DFT results

Calculations on PbTi2SnO6 [P4/mmm] with MACE-MPA-0+D3(BJ) (machine-learned potential) yield a compression modulus of 193 GPa.
Calculations on ordered CdSe₀.₅S₀.₅ [P4̄m2] with Stillinger-Weber (force field) yield a compression modulus of 57 GPa.
With SevenNet-l3i5 (machine-learned potential), we obtain for Cs₂AgYF₆ [Fm3̄m] a compression modulus of 37 GPa.
With SevenNet-0 (machine-learned potential), we obtain for PdSb₃ [Im3̄] a compression modulus of 64 GPa.